{"formula": "Ba3SrBiSb", "sg": "Imm2, no. 44", "case": "superlattice period 1 + 1", "xc": "MACE-MPA-0 (machine-learned potential)", "formation energy [eV per atom]": -0.82}
{"formula": "HfSnH4", "sg": "R-3m, no. 166", "xc": "r²SCAN", "formation energy [eV per atom]": 0.06}
{"formula": "ordered AlP0.5As0.5", "sg": "P-4m2, no. 115", "xc": "PET-OMat-S (machine-learned potential)", "volume [Å³ per atom]": 22.2}
{"formula": "Co4NiPtCu2", "sg": "P2/m, no. 10", "case": "superlattice period 1 + 1", "xc": "PBEsol", "volume [Å³ per atom]": 11.4}
{"formula": "SnSSe", "case": "nanosheet, bilayer, parallel stacking, S over Se", "xc": "optB86b-vdW", "remark": "doubtful", "ionization potential [eV]": 5.81}
{"formula": "ordered PdSi0.5Ge0.5", "sg": "P21/c, no. 14", "case": "superlattice period 2 + 2", "xc": "PBE", "density of states within about 0.4 eV of the Fermi level [states/eV per atom]": 0.314}
{"formula": "Pd4SnPbGe2", "sg": "P21, no. 4", "case": "superlattice period 2 + 2", "xc": "LDA", "formation energy [eV per atom]": -0.46}
{"formula": "ZrSnSe4", "sg": "P2/m", "xc": "PBE+D3(BJ)", "density [g/cm³]": 5.784, "mean distance to the nearest neighbour [Å]": 2.697, "lattice constant a [Å]": 5.974, "lattice constant b [Å]": 3.772, "lattice constant c [Å]": 6.705, "β of the conventional cell [°]": 92.20}
{"formula": "FeCoPdNi", "sg": "Pmmm, no. 47", "xc": "r2SCAN+rVV10", "density of states within about 0.4 eV of the Fermi level [states/eV per atom]": 0.509, "spin polarisation near the Fermi level [%]": -49.41, "largest spin moment on one atom [μB]": 3.121}
{"formula": "InMgSiN3", "sg": "Cc, no. 9", "xc": "r²SCAN", "density [g/cm³]": 4.806, "mean distance to the nearest neighbour [Å]": 1.856, "lattice constant a [Å]": 9.886, "lattice constant b [Å]": 5.711, "lattice constant c [Å]": 5.122, "β of the conventional cell [°]": 90.16}
{"formula": "VTaO4", "sg": "I-4m2, no. 119", "xc": "r²SCAN", "calculated band gap [eV]": 0.00}
{"formula": "TaTiNb2C2", "sg": "P3m1, no. 156", "case": "superlattice period 1 + 1", "xc": "RPBE", "remark": "doubtful: it includes the strain energy of another functional's geometry", "formation energy [eV per atom]": -0.59}